{"formula": "Bi₂ScSbS₆", "sg": "No. 1", "case": "-1.2% uniaxial strain along [001]", "xc": "PBEsol", "remark": "without LO-TO splitting", "highest Γ-point phonon frequency [cm-1]": 331}
{"formula": "ZnAl₂Mo₃V₆", "sg": "No. 71", "xc": "HSE06", "remark": "without LO-TO splitting", "highest Γ-point phonon frequency [cm-1]": 377}
{"formula": "ordered Zr₀.₅Ti₀.₅CuSi₂", "sg": "No. 99", "xc": "PBEsol", "remark": "without LO-TO splitting", "highest Γ-point phonon frequency [cm-1]": 371}
{"formula": "LaCu2BiO2S2", "sg": "P4mm", "case": "on the lattice of LaCu2BiO2Se2", "xc": "HSE06", "remark": "without LO-TO splitting", "highest Γ-point phonon frequency [cm-1]": 449}